HSE06 run on Y₂Zn₅Si (yttrium zinc silicide) [P2₁/m], zinc-site copper (Cu_Zn) (3-fold site), 1/20 substitution finished: density of states within about 0.4 eV of the Fermi level = 0.311 states/eV per atom
PBEsol run on intermetallic NbRuCo₄ [F4̄3m], cobalt-site iridium (Ir_Co), 1/16 substitution finished: density of states within about 0.4 eV of the Fermi level = 1.371 states/eV per atom, spin polarisation near the Fermi level = -35.37 %, net spin moment of the cell = 21.28 μB, largest spin moment on one atom = 1.383 μB
rSCAN run on CNb₂P MAX phase, neutral carbon vacancy defect (v_C), 32-atom supercell finished: density of states within about 0.4 eV of the Fermi level = 0.310 states/eV per atom
HSE06 run on keithconnite (Pd₂₀Te₇) finished: density of states within about 0.4 eV of the Fermi level = 0.320 states/eV per atom
r2SCAN run on ZrAu2Al [Fm-3m], Ti substituting for Zr, 1 in 8 finished: density of states within about 0.4 eV of the Fermi level = 0.348 states/eV per atom
HISS run on intermetallic Y₅Ir₃ [P6₃/mcm] finished: density of states within about 0.4 eV of the Fermi level = 0.565 states/eV per atom
MS-B86bl run on Ca₆NSSn₂ [Fm3̄m] finished: density of states within about 0.4 eV of the Fermi level = 0.476 states/eV per atom
PBEsol run on Rh3NiAl4 [P4/mmm], Ir substituting for Rh (14-fold site), 1 in 12 finished: density of states within about 0.4 eV of the Fermi level = 0.359 states/eV per atom
optB88-vdW run on intermetallic AuCu₄Mg₂Zn₂ [Imm2] finished: density of states within about 0.4 eV of the Fermi level = 0.284 states/eV per atom
PBEsol run on Ta15Ru [Pm-3m], neutral O interstitial, 32-atom cell finished: density of states within about 0.4 eV of the Fermi level = 0.988 states/eV per atom
r²SCAN+SOC run on intermetallic Pt₂CuAl₃ [P4̄m2] finished: density of states within about 0.4 eV of the Fermi level = 0.369 states/eV per atom
vdW-DF-C09 run on Zr₂Ti₄NbN₇ (zirconium titanium niobium nitride) [Immm] finished: density of states within about 0.4 eV of the Fermi level = 0.415 states/eV per atom
HSE06 run on NiTa₂Se₆ (nickel tantalum selenide), selenium-site bromine (Br_Se) (site 2 of 3) in a sheet, 1/18 substitution finished: density of states within about 0.4 eV of the Fermi level = 0.122 states/eV per atom
PBEsol run on intermetallic Y₂RuNi₃Ga₄ [P4̄m2], neutral ruthenium on the yttrium site (Ru_Y), 30-atom supercell finished: density of states within about 0.4 eV of the Fermi level = 0.594 states/eV per atom
PBEsol run on BaYCo₂O₅ (barium yttrium cobalt oxide) [P4/mmm] finished: density of states within about 0.4 eV of the Fermi level = 0.720 states/eV per atom, spin polarisation near the Fermi level = -47.78 %, largest spin moment on one atom = 0.720 μB
PBEsol run on intermetallic BaZnSn [P6₃/mmc], zinc-site gallium (Ga_Zn), 1/8 substitution finished: density of states within about 0.4 eV of the Fermi level = 0.434 states/eV per atom
HSE06 run on SnGeSi [P-3m1], neutral Ge vacancy, 24-atom cell finished: density of states within about 0.4 eV of the Fermi level = 0.245 states/eV per atom
HSE06 run on intermetallic MgScZr₂ [Pmm2] finished: density of states within about 0.4 eV of the Fermi level = 0.761 states/eV per atom
r²SCAN+SOC run on Ca5Ga3 [Fmmm], Ba substituting for Ca (4-fold site), 1 in 20 finished: density of states within about 0.4 eV of the Fermi level = 0.715 states/eV per atom
LDA run on Zr₃MoSi₂ (zirconium molybdenum silicide) [Pmc2₁] finished: density of states within about 0.4 eV of the Fermi level = 0.705 states/eV per atom
r²SCAN+SOC run on intermetallic Ta₈Pt [I4/mmm], neutral platinum on the tantalum site (Pt_Ta) (8-fold site), 27-atom supercell finished: density of states within about 0.4 eV of the Fermi level = 0.815 states/eV per atom
vdW-DF2 run on Ir₃S₈ (iridium sulfide) [R3̄], sulfur-site phosphorus (P_S) (4-fold site), 1/24 substitution finished: density of states within about 0.4 eV of the Fermi level = 0.154 states/eV per atom
HSE06 run on Ta₄NbMoC₃ (tantalum niobium molybdenum carbide) [P3m1] finished: density of states within about 0.4 eV of the Fermi level = 0.250 states/eV per atom
PBEsol run on intermetallic La₂Lu₂Co₂Sn₅ [Cm] finished: density of states within about 0.4 eV of the Fermi level = 0.686 states/eV per atom, energy of mixing from Lu4Co2Sn5 and La4Co2Sn5 in the C2/m structure = 21.62 meV/atom
SG4 run on LiSnS₂ (lithium tin sulfide) [R3̄m] finished: density of states within about 0.4 eV of the Fermi level = 0.327 states/eV per atom
PBEsol run on TiNbGaC (titanium niobium gallium carbide) [P6₃mc], neutral titanium on the niobium site (Ti_Nb), 32-atom supercell finished: density of states within about 0.4 eV of the Fermi level = 0.341 states/eV per atom
PBEsol run on intermetallic NiSn₄ [P4/nbm], tin-site aluminum (Al_Sn), 6.25% Al-doped finished: density of states within about 0.4 eV of the Fermi level = 0.443 states/eV per atom
r2SCAN run on YPt6Ga [P4/mmm], Cu substituting for Pt (next to 2 Ga, 8 Pt and 2 Y), 1 in 24 finished: density of states within about 0.4 eV of the Fermi level = 0.518 states/eV per atom
PBEsol run on Cd₄S₄SeSn₄Te₃ [Fmm2] finished: density of states within about 0.4 eV of the Fermi level = 0.179 states/eV per atom
PBEsol run on intermetallic CoNi₂Cu₅ [Pm], neutral nickel on the cobalt site (Ni_Co), 32-atom supercell finished: density of states within about 0.4 eV of the Fermi level = 0.840 states/eV per atom, spin polarisation near the Fermi level = -41.56 %, net spin moment of the cell = 7.76 μB, largest spin moment on one atom = 1.665 μB
HSEsol run on intermetallic RhNi₃Al₄ [P4/mmm], rhodium-site palladium (Pd_Rh), 1/4 substitution finished: density of states within about 0.4 eV of the Fermi level = 0.302 states/eV per atom
HSE06 run on NiAs-type AlAs [P63/mmc] finished: density of states within about 0.4 eV of the Fermi level = 0.155 states/eV per atom